Calculated properties

[one-shot HSE06 on r2SCAN+rVV10 orbitals and geometries] free-standing (010) slab of polar orthorhombic (Pca21) HfO2 with 6 cation layers, c as polar axis, peroxo groups on both surfaces from 1 additional O per 26 Å² on each (remark: not checked against measurements; the k-mesh can miss a band edge): EA (bulk band edge, mean of both faces) = 2.30 eV
[HSE06 on r2SCAN+rVV10 geometries] substrate-free Hf0.5Zr0.5O2 film 6 cation layers thick, cut parallel to the (110) plane of the tetragonal P42/nmc crystal, orientation referred to a 3.6 Å × 3.6 Å × 5.2 Å cell, cation planes alternately Hf and Zr, 1 surface O replaced 1:1 with NH per 26 Å² on each face (remark: not checked against measurements; it may have no barrier to the lower form; sensitive to the arrangement of H; only metastable; the k-mesh can miss a band edge): EA (bulk band edge, mean of both faces) = 1.79 eV
[r2SCAN+rVV10] free-standing (101) slab of polar orthorhombic (Pca21) ZrO2 with 8 cation layers, P ∥ c, 3 H2O(ads) per face and 1 H⁺ transferred (+ face → − face) per 37 Å² cell (remark: not checked against measurements; sensitive to the arrangement of H; the k-mesh can miss a band edge): EA (bulk band edge, positive polar face) = 1.09 eV, bulk-based EA of the negatively polarized surface = 1.34 eV